compound & symmetry & case & method & remark & result \\
\hline
Be$_{2}$Hf (11-20) & P6/mmm, hexagonal & film 7.5 angstroms in thickness & PBEsol & - & density of states within about 0.2 eV of the Fermi level 1.002 states/eV per atom \\
Cs2P2MnSe6 & P21/c & - & PBEsol+DMFT & - & largest lasting moment of a d shell in the paramagnet 4.814 μB; largest instantaneous moment of a d shell 4.833 μB \\
Ba2AgZn4Al3 & P-4m2 & neutral Ag vacancy, 40-atom cell & v2-sregTM & - & density of states within about 0.4 eV of the Fermi level 0.527 states/eV per atom \\
Rb$_{2}$AsOF$_{5}$ & I4mm, tetragonal & - & HSE06 & - & mean electron mass 0.69 m_e \\
In$_{5}$AlP$_{4}$As$_{2}$ & Pm, monoclinic & P-site Ge (site 3 of 4), substituted fraction x = 1/16 & PET-OMat-S+D3(BJ) (machine-learned potential) & - & substitution energy 1.26 eV \\
Ge$_{2}$ZrF$_{8}$ & C2/m, monoclinic & ultrathin sheet, layer number N = 1 & r2SCAN+rVV10 & - & ionization energy 7.30 eV \\
pyrochlore Lu$_{2}$Ti$_{2}$O$_{7}$ & - & - & HSE06 & - & onset of strong absorption (10 per μm) 4.619 eV; reflectance at 589 nm 14.91 %; refractive index at 589 nm 2.258; extinction coefficient at 589 nm 0.000; refractive index at 193 nm 1.848; extinction coefficient at 193 nm 0.845 \\
RhIn$_{2}$S$_{4}$ & Imma, orthorhombic & S-site Cl (next to 3 In and 1 Rh), substituted fraction x = 1/16 & r2SCAN+SOC & doubtful: it includes the strain energy of another functional's geometry & substitution energy -0.14 eV \\